Computed values

Y₃BiSe₂ (P3̄m1)
functional: r2SCAN+rVV10
nearest neighbours (Y–Se): 2.90 Å
nearest neighbours (Y–Bi): 3.08 Å

KCd2MoF8 (P2/m)
functional: r2SCAN+U
nearest neighbours (Mo–F): 2.06 Å
nearest neighbours (Cd–F): 2.21 Å
nearest neighbours (K–F): 2.46 Å

HfZr₂Ni₃PdAs₄ (Pm)
functional: r²SCAN
nearest neighbours (Ni–As): 2.39 Å
nearest neighbours (Pd–As): 2.46 Å
nearest neighbours (Zr–As): 2.60 Å
nearest neighbours (Hf–As): 2.71 Å

Hf5Fe4Zn (P4/mmm)
functional: r²SCAN
nearest neighbours (Hf–Fe): 2.69 Å
nearest neighbours (Hf–Zn): 2.85 Å

Ca6NiSb2 (P-62m)
functional: r2SCAN+rVV10
nearest neighbours (Ca–Ni): 3.01 Å
nearest neighbours (Ca–Sb): 3.18 Å

Sn₃Se₂S₂ (C2/m)
functional: r2SCAN+rVV10
nearest neighbours (Sn–S): 2.65 Å
nearest neighbours (Sn–Se): 2.70 Å

HfRh₆Al₅ (Cmmm)
functional: r²SCAN
nearest neighbours (Rh–Al): 2.58 Å
nearest neighbours (Hf–Rh): 2.67 Å

KGaMo₂O₈ (C2/c)
functional: r²SCAN
nearest neighbours (Mo–O): 1.72 Å
nearest neighbours (Ga–O): 1.94 Å
nearest neighbours (K–O): 2.74 Å

Rb₂RhNp₃O₁₂ (P1̄)
functional: r²SCAN
nearest neighbours (Rh–O): 1.93 Å
nearest neighbours (Np–O): 1.94 Å
nearest neighbours (Rb–O): 3.22 Å

CeGd₃S₆ (P2₁/m)
functional: r²SCAN
nearest neighbours (Gd–S): 2.70 Å
nearest neighbours (Ce–S): 2.92 Å

Ra₂CmOsO₆ (Fm3̄m)
functional: r²SCAN
nearest neighbours (Os–O): 1.98 Å
nearest neighbours (Cm–O): 2.30 Å
nearest neighbours (Ra–O): 3.03 Å

K3CuZn2F9 (C2/m)
functional: r2SCAN+U
nearest neighbours (Cu–F): 1.90 Å
nearest neighbours (Zn–F): 2.00 Å
nearest neighbours (K–F): 2.80 Å

Ta₅MnFe₄ (P4/mmm)
functional: r²SCAN
nearest neighbours (Ta–Fe): 2.64 Å
nearest neighbours (Ta–Mn): 2.64 Å

Cs₈Ga₅H₁₅ (Fd3̄)
functional: r²SCAN
nearest neighbours (Ga–H): 1.63 Å
nearest neighbours (Ga–Ga): 2.49 Å
nearest neighbours (Cs–H): 3.03 Å

BaScBi₃ (Pbcm)
functional: r2SCAN+rVV10
nearest neighbours (Sc–Bi): 3.01 Å
nearest neighbours (Bi–Bi): 3.14 Å
nearest neighbours (Ba–Bi): 3.50 Å

Y₄SnSbSe₂ (P2/m)
functional: r2SCAN+rVV10
nearest neighbours (Y–Se): 2.96 Å
nearest neighbours (Y–Sn): 3.00 Å
nearest neighbours (Y–Sb): 3.02 Å